Calculated properties

Compound	Symmetry	Case	Method	Remark	Result
Ba3Cu2Ag4	C2/m	(010) surface, ending in Ba3Cu2Ag4 over Ba3Cu2Ag4	DFT (r2SCAN)	-	surface energy 0.7 J/m2
Sr2YAlTe5	Cmc21	Te vacancy, site 4a at 0 0.5 0.42	hybrid DFT (HSE06)	further charges may be stable	transition level above valence band (+2/0) 0.84 eV; transition level below conduction band (+2/0) 0.93 eV
ZrCu$_{2}$Zn	Fm-3m, cubic	dilute limit of Si doping	DFT (r2SCAN)	it replaces Zn; with a chemical potential of -0.35 eV for the replaced atom	heat of solution from its element -0.79 eV
InGaZnO4	P2/m	N on O's site next to W on In's site, an ordered alloy	hybrid DFT (HSE06)	N_O–W_In(+7) has rearranged away from the named sites; N_O–W_In(+7) may not be converged; N_O–W_In(+5) is lower with its parts further apart; the host may rearrange around N_O–W_In(+5); N_O–W_In(+5) may not be converged	transition level above valence band (+7/+5) 0.37 eV; transition level below conduction band (+7/+5) 2.61 eV
AlPSe	C2/m	-	r2SCAN+rVV10	-	nearest neighbours (Al–P) 2.33 Å; nearest neighbours (Al–Se) 2.41 Å
barium metavanadate (BaV$_{2}$O$_{6}$)	C222, orthorhombic	neutral vanadium vacancy defect ($\mathrm{Va_{V}}$), 8l Wyckoff site, x = 0.18, y = 0.43, z = 0.26, vanadium-rich	DFT (r2SCAN)	-	unrelaxed formation energy 16.77 eV; change of net moment 1 μB
gallium(III) arsenide (GaAs)	-	N-Se pair ($\mathrm{N_{As}}$–$\mathrm{Se_{As}}$)	DFT (r2SCAN)	-	binding energy (positive if they attract) (N_As(0) + Se_As(+1) → N_As–Se_As(+1)) 0.03 eV
(10-10) BiScWO$_{6}$ surface	P-31c, trigonal	terminated by Sc (out of ScW) over 2 O, 2 O, W (out of ScW) and 2 O, from the bulk band edges	DFT (r2SCAN)	-	electron affinity 2.8 eV
GaAl3O6	R-3	Al and Ga on each other's sites, charge: 0	DFT (r2SCAN)	-	energy to exchange two nearby atoms -0.04 eV
SrLa3MgAlO8	Amm2	(100) surface, ending in half a plane of O over La2MgO2, from the bulk band edges	DFT (r2SCAN)	-	electron affinity 2.7 eV
m-zirconium oxide	-	F-Ga pair ($\mathrm{F_{O}}$–$\mathrm{Ga_{Zr}}$)	PBE0	-	binding energy (positive if they attract) (F_O(+1) + Ga_Zr(0) → F_O–Ga_Zr(+1)) 0.28 eV; binding energy (positive if they attract) (F_O(+1) + Ga_Zr(-1) → F_O–Ga_Zr(0)) 0.56 eV
Ti$_{7}$TaC$_{8}$	Fm-3m, cubic	neutral Ta vacancy defect ($\mathrm{Vac_{Ta}}$), μ_Ta at the Ta-rich limit	DFT (r2SCAN)	-	unrelaxed formation energy 9.60 eV; change of net moment 0.0 μB
ZrMo2O8	C2/m	interstitial Mo, in the growth that favours it most	r2SCAN+rVV10 with HSE06 band edges	further charges may be stable	formation energy with Fermi level at valence band top (charge 0) 5.24 eV
(110) β-manganese(II) pyrovanadate surface	-	terminated by O over O and Mn	r2SCAN+U	-	computed gap at face 1.29 eV
BaAu2O4	I41/a	Cl on O's site	r2SCAN with HSE06 band edges	further charges may be stable	unpaired electrons (charge +1) 0.00; unpaired electrons (charge 0) 1
beta-Si3N4	P63/m	Ti on Si's site next to interstitial H	hybrid DFT (HSE06)	-	binding energy (positive if they attract) (Ti_Si(0) + H_i(+1) → Ti_Si–H_i(+1)) 0.07 eV; binding energy (positive if they attract) (Ti_Si(-1) + H_i(+1) → Ti_Si–H_i(0)) 0.90 eV; binding energy (positive if they attract) (Ti_Si(0) + H_i(-1) → Ti_Si–H_i(-1)) 0.96 eV; binding energy (positive if they attract) (Ti_Si(-1) + H_i(-1) → Ti_Si–H_i(-2)) -0.02 eV
CsCl-type MgRh	Pm-3m	(111) surface, ending in half a plane of Rh over Mg	DFT (r2SCAN)	-	surface energy 2.0 J/m2
Al$_{4}$SnSe$_{7}$	Pc, monoclinic	Sb at the Sn position ($\mathrm{Sb_{Sn}}$)	hybrid DFT (HSE06)	-	transition level above valence band (+1/-1) 1.96 eV; transition level below conduction band (+1/-1) 1.25 eV; transition level above valence band (-1/-3) 2.79 eV; transition level below conduction band (-1/-3) 0.42 eV
lead zirconate titanate 50/50 (Pb$_{2}$ZrTiO$_{6}$)	I4mm, tetragonal	Ti vacancy defect ($\mathrm{Vac_{Ti}}$), at the allowed chemical potentials that minimize its formation energy	r2SCAN with HSE06 band edges	-	formation energy with Fermi level at valence band top (charge 0) 5.76 eV; formation energy with Fermi level at valence band top (charge -4) 7.98 eV
tetragonal stannous oxide	-	Sb at the Sn position ($\mathrm{Sb_{Sn}}$)	r2SCAN+rVV10 with HSE06 band edges	further charges may be stable	transition level above valence band (+1/0) 0.26 eV; transition level below conduction band (+1/0) 0.01 eV
K$_{3}$ErSi$_{3}$O$_{8}$(OH)$_{2}$	Pnma, orthorhombic	Er on the K site ($\mathrm{Er_{K}}$), 4c site (0.13, 0.25, 0.08)	r2SCAN with HSE06 band edges	further charges may be stable	unpaired electrons outside 4f shells (charge +2) 0.00; unpaired electrons outside 4f shells (charge +1) 1; unpaired electrons outside 4f shells (charge 0) 0.00
orthorhombic barium silicide	Pnma, orthorhombic	Si vacancy defect ($\mathrm{Vac_{Si}}$), 4c site (0.41, 0.25, 0.59)	r2SCAN with HSE06 band edges	-	transition level above valence band (+2/+1) 0.26 eV; transition level below conduction band (+2/+1) 1.02 eV; transition level above valence band (+1/0) 0.56 eV; transition level below conduction band (+1/0) 0.72 eV
(10-11) TlBi$_{2}$ surface	P6/mmm, hexagonal	terminated by Bi over Tl	r2SCAN+rVV10	-	outer atoms move out from slab middle (Bi) -0.12 Å
(10-11) β-KBiSe$_{2}$ surface	-	terminated by half a plane of K over Se, from the bulk band edges	r2SCAN+rVV10	-	ionization potential 4.5 eV
Ba(N3)Cl	P21/m	(011) surface, ending in 3 N over Cl	DFT (r2SCAN)	-	outer atoms move out from slab middle (N) -0.18 Å
Ta$_{3}$C$_{2}$	R-3m, rhombohedral	neutral C vacancy defect ($\mathrm{Vac_{C}}$), μ_C at the C-rich limit	DFT (r2SCAN)	-	unrelaxed formation energy 1.63 eV; change of net moment 0.0 μB
chalcopyrite lithium aluminum ditelluride	-	F at the Te position ($\mathrm{F_{Te}}$)	r2SCAN+rVV10 with HSE06 band edges	-	unpaired electrons (charge +1) 0.00; unpaired electrons (charge 0) 1; unpaired electrons (charge -1) 0.00
U2O2Cl5	Cmmm	-	r2SCAN+U	-	computed band gap 0.2 eV
Bi4Ge3O12	I-43d	Sn on Bi's site	r2SCAN with HSE06 band edges	-	unpaired electrons (charge +1) 0.00; unpaired electrons (charge 0) 1; unpaired electrons (charge -1) 0.00
Mo0.75Zr0.25Se2	R3m	random alloy	r2SCAN+rVV10	-	mean nearest neighbour distances (Mo–Se) 2.54 Å; mean nearest neighbour distances (Zr–Se) 2.66 Å
(011) U$_{3}$Ni$_{4}$Si$_{4}$ surface	Immm, orthorhombic	terminated by half a plane of U over Ni and Si	DFT (r2SCAN)	-	tensile surface stress averaged over directions 0.5 N/m
Pb$_{0.25}$Mn$_{0.75}$Se	Fm-3m, cubic	disordered solid solution	r2SCAN+rVV10	-	mean nearest neighbour distances (Pb–Se) 2.97 Å; mean nearest neighbour distances (Mn–Se) 2.76 Å